Computed values

With GGA-PBEsol, we obtain for a (010) slab of Zn2SiO4 (space group Pbam) (9.4 Å thick) an EA of 3.6 eV.
Calculations on a two-dimensional crystal of MoSe2 with GGA-PBE yield an EA of 3.9 eV.
With r²SCAN, we obtain for a (010) slab of AlGa2In2P5 (space group Cm) (4.0 Å thick) an EA of 3.6 eV.
With GGA-PBE, we obtain for the (11-20) surface of MgZnO2 (space group P3m1) (9.9 Å film) an EA of 3.7 eV.
Calculations on a (0001)-cut slab of Y2O3 (~10 Å thick) with GGA-PBEsol yield an EA of 1.1 eV.
Calculations on a two-dimensional crystal of Ag2ReCl6 (space group R-3) (1 ML) with HSE06@PBE yield an EA of 4.8 eV.
Calculations on a (11-20) slab of In3NPAs (space group P3m1) (4.0 Å thick) with r²SCAN+rVV10 yield an EA of 3.8 eV.
Calculations on a two-dimensional crystal of GaIn2Se2S with GGA-PBE (remark: doubtful) yield an EA of 4.4 eV.
With LDA, we obtain for a two-dimensional crystal of Sc2SeTe2 (space group R-3m) (1 ML) an EA of 5.2 eV.
With LAK, we obtain for a (11-20)-cut slab of HgCdTe2 (approximately 9 Å thick, {110} in cubic notation) an EA of 3.9 eV.
Calculations on a (010) slab of m-ZrO2 (7.9 Å thick) with GGA-PBE yield an EA of 1.7 eV. In the lab, ZrO2 (phase not stated) shows an electron affinity of 2.5 eV.
With HSE06@PBE, we obtain for a (001) slab of NaSb (space group P2_1/c) (11.2 Å thick) an EA of 2.5 eV.